Simulation summary

Q: What does MACE-MPA-0 (machine-learned potential) give for GaMnB [#65]?
A: The lowest optical phonon frequency at Γ (imaginary shown as negative) is 69.06 cm⁻¹.

Q: What does r²SCAN+rVV10 give for TaHf2Si2 [#127]?
A: The mean density of states in a window of roughly ±0.2 eV centred on EF is 0.334 states/eV per atom.

Task: estimate the r²SCAN-L result for neutral antisite Ga on the N sublattice (GaN) in GaZr4PN2 [#187] (32-atom cell).
Answer: mean density of states in a window of roughly ±0.4 eV centred on EF 0.300 states/eV per atom

Task: estimate the PBEsol+SOC result for V2ZnMgO6 [#38].
Answer: net spin moment 0.2 μB per atom

Measurements on TiS2 (P-3m1) find a band gap of 0.3 eV (CdI2 type, single crystal).
Q: What does HSE06+D3(BJ) give for 1T-TiS2?
A: The computed maximum gap around the Fermi energy is 0.466 eV and the computed ε(lowest unoccupied) − ε(highest occupied) is 0.466 eV.

Task: estimate the DFT-LDA result for AlIn5N4P2 [#156] (remark: doubtful: it includes the strain energy of another functional's geometry).
Answer: ΔEf -0.2 eV atom⁻¹

Task: estimate the r²SCAN+D3(BJ) result for Cd3Hg2Se4Te [P1].
Answer: computed ε(lowest unoccupied) − ε(highest occupied) 0.139 eV

Q: What does r2SCAN meta-GGA give for Na substituting for Zr (next to 12 Al and 4 Zr) in YZr3Al8 [R3m] (1 in 12)?
A: The mean density of states in a window of roughly ±0.4 eV centred on EF is 0.384 states/eV per atom.

Q: What does HISS+SOC give for InPdPtSc (1 1 0) [#216] (6.9 Å film)?
A: The computed bandgap is 0.0 eV.

Q: What does DFT (PBEsol) give for KHBr2 [I4/mcm]?
A: The GH is 7.21 GPa, the Young's modulus (Voigt–Reuss–Hill average) is 18.29 GPa, the elastic constant C11 is 26.25 GPa, the elastic constant C12 is 13.67 GPa, the elastic constant C13 is 6.75 GPa and the elastic constant C33 is 17.07 GPa.

Task: estimate the r2SCAN meta-GGA result for a Zn dopant on a Cu site (ZnCu) (site 1 of 3) in Cu5Pt3 [#65] (1 in 20).
Answer: mean density of states in a window of roughly ±0.4 eV centred on EF 0.608 states/eV per atom

Task: estimate the SCAN+rVV10 result for Mg2SeTe [#122].
Answer: V/N 29 Å³/atom

Q: What does SevenNet-l3i5 (machine-learned potential) give for neutral antisite Mg on the Ni sublattice (MgNi) (16-fold site) in Ni3Mg [#115] (24-atom cell, Mg-rich)?
A: The ΔEf is -1.5 eV.

Q: What does optPBE-vdW give for a Zr dopant on a Hf site (ZrHf) in HfCo2Si2 [#139] (1 in 5)?
A: The mean density of states in a window of roughly ±0.4 eV centred on EF is 0.559 states/eV per atom.

Q: What does PET-MAD-S 1.6 (machine-learned potential) give for Ti2Si [I4/mcm]?
A: The ΔEf is -0.7 eV atom⁻¹.

Q: What does vdW-DF2 give for MgGa2Te4 [R-3m]?
A: The ΔEf is -0.5 eV atom⁻¹.